Calculated properties

When a substitutional copper impurity at the zinc site (Cu_Zn) (8-fold site) in BaMg6Zn4 (P-6m2, No. 187) (1 out of 12) is calculated with r2SCAN+SOC (remark: doubtful: it includes the strain energy of another functional's geometry), the energy of substitution is 0.34 eV.
When a substitutional antimony impurity at the cadmium site (Sb_Cd) (site 2 of 2) in ordered Mg0.375Cd0.375Zn0.25Se (P-4, No. 81) (1 out of 6) is calculated with MS1 (remark: doubtful: it includes the strain energy of another functional's geometry), the energy of substitution is 2.93 eV.
We ran HSE06 on a substitutional tantalum impurity at the germanium site (Ta_Ge) in rutile GeO2 (P4_2/mnm, No. 136) (1 out of 8) (remark: doubtful: it includes the strain energy of another functional's geometry) and found that its energy of substitution is -2.09 eV.
We ran HSE06 on a substitutional nitrogen impurity at the oxygen site (N_O) (next to 2 Bi and 1 In) in InBiO4 (Cmmm, No. 65) (1 out of 16) (remark: doubtful: the cell isn't fully relaxed) and found that its energy of substitution is 4.32 eV.
We ran GAM on a substitutional phosphorus impurity at the germanium site (P_Ge) in ZnGeO3 ilmenite (1 out of 8) and found that its energy of substitution is 1.00 eV.
When Pt substituting for Co in UCo (I213) (1 in 16) is calculated with MACE-MPA-0+D3(BJ) (machine-learned potential), the energy of substitution is -0.26 eV.
When a substitutional tungsten impurity at the palladium site (W_Pd) in PdAl (P2_13, No. 198) (1 out of 16) is calculated with WC (remark: doubtful: it includes the strain energy of another functional's geometry), the energy of substitution is 3.39 eV.
We ran LDA on a substitutional zinc impurity at the aluminum site (Zn_Al) (next to 1 As, 1 Ga and 2 P) in ordered Ga0.625Al0.375P0.625As0.375 (P1, No. 1) (1 out of 6) (remark: doubtful: it includes the strain energy of another functional's geometry) and found that its energy of substitution is 1.08 eV.